DFT results

## Rh5SnB2 (Immm)
DFT (r2SCAN) results
Rh 4d orbital occupancy per atom: 8.2
rhodium 4d band centre (filled states only, Fermi level at zero): -2.85 eV
Sn 5s orbital occupancy per atom: 1.3
tin 5s band centre (filled states only, Fermi level at zero): -8.24 eV
Sn 5p orbital occupancy per atom: 2.5
tin 5p band centre (filled states only, Fermi level at zero): -3.99 eV